{"compound": "amorphous phase of GeSe2", "system": "reaction Se-Se + HBr → Se-Br + H-Se of one molecule with one Se-Se bond, at one 2.36 Å bond picked as typical, with the attacked Se bonded to 1 Ge and 1 Se, and the leaving Se to 1 Se and 1 Ge at an angle of 101° to the bond", "method": "transition-state theory on r2SCAN+rVV10", "remark": "not checked against measurements; a learned potential made the glass; other bonds change too; no tunnelling or back reaction", "common logarithm of the preexponential factor A in s⁻¹ (T = 900 °C, zero-point contribution included)": 11.9}